Computed values

Formula  Symmetry  Case  Method  Remark  Result
WMoO6  R3m  at 2 GPa  hybrid DFT (HSE06)  -  theoretical Eg (direct) 3.424 eV
PSeCl  P3m1  -  DFT (LDA)  -  bulk elastic modulus 38 GPa
Rh2CoNi  C2/m  -  DFT (r2SCAN)  without LO-TO splitting  highest Γ-point phonon frequency 253 cm⁻¹
LaLiZn2Al  Imm2  -  DFT (r2SCAN)  -  electronic DOS in a window of about ±0.2 eV centered on the Fermi energy 0.715 states/eV per atom; direction-averaged ωp 4.209 eV; direction-averaged ρλ 13.41 10⁻¹⁶ Ω m²